Computed values

SrAl2P2 (P63/mmc), neutral P vacancy, 40-atom cell
functional: r2SCAN0
theoretical gap between filled and empty levels: 0.000 eV

In4GaAlAs6 (C222), substitutional Sn impurity at the In site (SnIn) (site 1 of 2), 1 in 8
functional: LDA
theoretical gap between filled and empty levels: 0.000 eV

silicon, substitutional Mo dopant (MoSi), 1 in 54
functional: PBEsol
theoretical gap between filled and empty levels: 0.172 eV
theoretical widest gap near the Fermi level: 0.206 eV
measured: undoped Si (diamond structure, Fd-3m): band gap 1.12 eV

Sn3Si4Ge7 (R3)
functional: rev-vdW-DF2
theoretical gap between filled and empty levels: 0.200 eV

In3Ga5Sb8 (Pmm2), neutral Ga-on-In antisite defect (GaIn) (site 3 of 3), 32-atom cell
functional: SCAN
theoretical gap between filled and empty levels: 0.026 eV

Si8Ge5Sn3 (P3m1), substitutional Mn impurity at the Si site (MnSi) (site 5 of 8), 1 in 24
functional: r2SCAN
remark: doubtful: the moment doesn't fit the electron count, so bands are partly filled on this k-mesh
theoretical gap between filled and empty levels: 0.000 eV

MgCdTe2 (R3m), Ga substituting for Mg (site 1 of 2), 1 in 8
functional: LDA
theoretical gap between filled and empty levels: 0.000 eV

HfTiPtS6 (P3m1), neutral Pt self-interstitial (Pt_i), 36-atom cell
functional: rVV10
theoretical gap between filled and empty levels: 0.172 eV

gray selenium, substitutional Ge dopant (GeSe), 5.56% Ge
functional: HSE06
theoretical gap between filled and empty levels: 0.000 eV

zinc-blende SiGe, substitutional Cu impurity at the Si site (CuSi), 1 in 27
functional: LDA
theoretical gap between filled and empty levels: 0.000 eV

GeSi8C (Cm), substitutional Sn impurity at the Si site (SnSi) (site 5 of 8), 6.25% Sn
functional: r2SCAN+rVV10
theoretical gap between filled and empty levels: 0.000 eV

Pb2SnS2Se (Pm), neutral Pb vacancy (site 3 of 4), 24-atom cell
functional: HSE06
theoretical gap between filled and empty levels: 0.000 eV

vesignieite (BaH2Cu3V2O10) (C2/m)
functional: HSE06
remark: not the ground state
theoretical gap between filled and empty levels: 3.074 eV
largest spin moment on one atom: 0.775 μB

AgBC4N4 (P-43m), Hf substituting for Ag, 1 in 4
functional: HSE03
remark: doubtful: the run may have ended in a false, metastable or unconverged electronic or spin state
theoretical gap between filled and empty levels: 0.229 eV

SrRu2O6 (P-31m)
functional: HSE06
theoretical gap between filled and empty levels: 0.266 eV

In6Te2Se3S (P3m1), substitutional Sn impurity at the In site (SnIn) (site 6 of 6), 1 in 18
functional: HSE06+D3(BJ)
theoretical gap between filled and empty levels: 0.000 eV